Calculations on Y<sub>2</sub>CrN (yttrium chromium nitride) (R-3m) (-1.5% (0001) biaxial strain) with PBEsol+SOC yield a density of states within about 0.2 eV of the Fermi energy of 0.942 states/eV per atom, a maximum local spin moment of 3.743 μB and a max. abs. orbital moment on a single atom of 0.024 μB.
Calculations on HfB (hafnium boride) (Cmcm) (at the lattice parameters of NbB) with LDA yield a density of states within about 0.2 eV of the Fermi energy of 0.600 states/eV per atom and an avg. Fermi velocity v<sub>F</sub> of 4.361 10⁵ m/s.
With r2SCAN+SOC, we obtain for TaNb<sub>3</sub>BiN<sub>3</sub> (tantalum niobium bismuth nitride) (Cm) a density of states within about 0.2 eV of the Fermi energy of 0.319 states/eV per atom.
With PBEsol, we obtain for La<sub>2</sub>AsS (P4/mmm) a density of states within about 0.2 eV of the Fermi energy of 0.391 states/eV per atom, an avg. Fermi velocity v<sub>F</sub> of 6.409 10⁵ m/s, a G<sub>H</sub> of 44.64 GPa, a Young's modulus E in the Hill approximation of 112.9 GPa, an elastic constant C<sub>11</sub> of 135.1 GPa and an elastic constant C<sub>12</sub> of 79.97 GPa.
Calculations on VHfTaC<sub>3</sub> (vanadium hafnium tantalum carbide) (Imm2) with MS-B86bl yield a density of states within about 0.2 eV of the Fermi energy of 0.377 states/eV per atom.
With PBEsol, we obtain for HfTaSi (hafnium tantalum silicide) (Ima2) a density of states within about 0.2 eV of the Fermi energy of 0.532 states/eV per atom, a G<sub>H</sub> of 123.5 GPa, a Young's modulus E in the Hill approximation of 303.0 GPa, a direction-averaged Drude plasma frequency of 3.998 eV, a ⟨ρλ⟩ (orientational average) of 13.75 10⁻¹⁶ Ω m² and a relative total energy (P4/nmm phase taken as zero) of 3.93 meV atom⁻¹.
Calculations on Ga2Sb (P63/mmc) (+1.2% uniaxial strain along [0001]) with PBEsol yield a density of states within about 0.2 eV of the Fermi energy of 0.394 states/eV per atom and a stress along the uniaxial loading direction (positive for tension) of 0.830 GPa.
Calculations on intermetallic ScSn (Cmcm) with HSEsol yield a density of states within about 0.2 eV of the Fermi energy of 0.433 states/eV per atom and an avg. Fermi velocity v<sub>F</sub> of 5.672 10⁵ m/s.
With PBEsol, we obtain for intermetallic TaMoIr<sub>2</sub> (Cmmm) a density of states within about 0.2 eV of the Fermi energy of 0.745 states/eV per atom, an avg. Fermi velocity v<sub>F</sub> of 5.309 10⁵ m/s, a G<sub>H</sub> of 157.5 GPa, a Young's modulus E in the Hill approximation of 406.0 GPa, a Poisson's ratio (Voigt–Reuss–Hill average) of 0.289 and a longitudinal wave velocity of the polycrystalline aggregate of 5.399 km/s.
Calculations on intermetallic Sm<sub>3</sub>CoSn (Pm-3m) with PBEsol (remark: doubtful) yield a density of states within about 0.2 eV of the Fermi energy of 6.240 states/eV per atom, a spin polarization ratio near the Fermi energy of 95.68 % and a maximum local spin moment of 5.462 μB.
With SCAN+rVV10, we obtain for intermetallic TiPd<sub>7</sub> (Fm-3m) (-1.5% (001) biaxial strain) a density of states within about 0.2 eV of the Fermi energy of 1.020 states/eV per atom.
With r2SCAN, we obtain for antiperovskite Ni<sub>3</sub>CuN a density of states within about 0.2 eV of the Fermi energy of 0.948 states/eV per atom.
With optB88-vdW, we obtain for intermetallic LaZr<sub>2</sub>Zn (P4/mmm) a density of states within about 0.2 eV of the Fermi energy of 0.727 states/eV per atom and an avg. Fermi velocity v<sub>F</sub> of 3.349 10⁵ m/s.
With PBEsol, we obtain for ErSeF (P4/nmm) (at the lattice parameters of ErSF) a density of states within about 0.2 eV of the Fermi energy of 2.154 states/eV per atom, a spin polarization ratio near the Fermi energy of -89.99 % and a maximum local spin moment of 2.674 μB.
Calculations on Nb3TiCN2 (Immm) with r2SCAN+rVV10 yield a density of states within about 0.2 eV of the Fermi energy of 0.484 states/eV per atom.
Calculations on intermetallic HfTiCu (I4mm) (+3% axial strain in the [100] direction) with r2SCAN yield a density of states within about 0.2 eV of the Fermi energy of 0.523 states/eV per atom, an avg. Fermi velocity v<sub>F</sub> of 3.370 10⁵ m/s, a strain energy of 6.064 meV atom⁻¹ and a stress along the uniaxial loading direction (positive for tension) of 3.881 GPa.
Calculations on intermetallic Hf<sub>3</sub>PdAg<sub>2</sub> (P4/mmm) with PBEsol yield a density of states within about 0.2 eV of the Fermi energy of 1.108 states/eV per atom, a direction-averaged Drude plasma frequency of 4.539 eV, a basal-plane Drude plasma energy ħω_p of 4.836 eV, a c-axis unscreened plasma energy of 3.877 eV, a ⟨ρλ⟩ (orientational average) of 9.084 10⁻¹⁶ Ω m² and a bulk resistivity × MFP, basal plane of 8.102 10⁻¹⁶ Ω m².
Calculations on Ta2NbMo3C3 (P3m1) with LDA yield a density of states within about 0.2 eV of the Fermi energy of 0.349 states/eV per atom.
Calculations on intermetallic CoSn<sub>2</sub> (Fm-3m) (-0.5% (001) biaxial strain) with WC yield a density of states within about 0.2 eV of the Fermi energy of 0.571 states/eV per atom, an avg. Fermi velocity v<sub>F</sub> of 5.685 10⁵ m/s, a strain energy of 0.554 meV atom⁻¹ and a direction-averaged in-plane stress σ<sub>ip</sub> (positive for tension) of -0.974 GPa.
With WC, we obtain for intermetallic TaNi<sub>5</sub> (P-62m) (-1.5% axial strain in the [0001] direction) a density of states within about 0.2 eV of the Fermi energy of 0.753 states/eV per atom.
Calculations on intermetallic CaY<sub>2</sub>Cu (P4/mmm) with PBEsol+SOC yield a density of states within about 0.2 eV of the Fermi energy of 1.234 states/eV per atom and an avg. Fermi velocity v<sub>F</sub> of 2.209 10⁵ m/s.
Calculations on Sc4As3Se (Pm-3m) with optB88-vdW yield a density of states within about 0.2 eV of the Fermi energy of 0.243 states/eV per atom.
With r2SCAN+rVV10, we obtain for WNi2 (Immm) (-1% biaxial strain in the (001) plane) a density of states within about 0.2 eV of the Fermi energy of 0.553 states/eV per atom, an avg. Fermi velocity v<sub>F</sub> of 4.406 10⁵ m/s, a strain energy of 4.019 meV atom⁻¹ and a direction-averaged in-plane stress σ<sub>ip</sub> (positive for tension) of -5.455 GPa.
Calculations on NbC (niobium carbide) (Cmcm) with PBEsol yield a density of states within about 0.2 eV of the Fermi energy of 0.358 states/eV per atom and an avg. Fermi velocity v<sub>F</sub> of 5.521 10⁵ m/s.
Calculations on SrAu<sub>2</sub>Te<sub>2</sub> (strontium gold telluride) (I4/mmm) with WC yield a density of states within about 0.2 eV of the Fermi energy of 0.177 states/eV per atom.
With AM05, we obtain for intermetallic ZnLaYAl (F-43m) a density of states within about 0.2 eV of the Fermi energy of 0.853 states/eV per atom and an avg. Fermi velocity v<sub>F</sub> of 2.802 10⁵ m/s.
With HSE06, we obtain for intermetallic Ta<sub>3</sub>Ir<sub>4</sub>Cu (Pmmm) a density of states within about 0.2 eV of the Fermi energy of 0.514 states/eV per atom, a G<sub>H</sub> of 100.0 GPa, a Young's modulus E in the Hill approximation of 269.1 GPa, a Poisson's ratio (Voigt–Reuss–Hill average) of 0.345, a longitudinal wave velocity of the polycrystalline aggregate of 4.732 km/s and a transverse sound velocity v<sub>t</sub> of the polycrystalline aggregate of 2.300 km/s.
Calculations on Sc<sub>2</sub>SbO<sub>2</sub> (I4/mmm) with HSE06 yield a density of states within about 0.2 eV of the Fermi energy of 0.093 states/eV per atom.
With HSE06, we obtain for Sc<sub>4</sub>CSe<sub>3</sub> (Cmmm) a density of states within about 0.2 eV of the Fermi energy of 0.263 states/eV per atom.
With HSE03+SOC, we obtain for SrPd<sub>2</sub>P<sub>2</sub> (strontium palladium phosphide) (P4/mmm) a density of states within about 0.2 eV of the Fermi energy of 0.280 states/eV per atom.
Calculations on SnTiTe4 (P2/m) (at 1.5 GPa) with r2SCAN+D3(BJ) yield a density of states within about 0.2 eV of the Fermi energy of 0.392 states/eV per atom.
With LDA, we obtain for TiTaCuC (titanium tantalum copper carbide) (R3m) (at the lattice parameters of TiTaAuC) a density of states within about 0.2 eV of the Fermi energy of 0.571 states/eV per atom and an avg. Fermi velocity v<sub>F</sub> of 2.258 10⁵ m/s.